TaAlSi (P3212), (0001) slab, 9.0 Å film
functional: DFT (PBEsol)
density of states within about 0.2 eV of the Fermi level: 0.596 states/eV per atom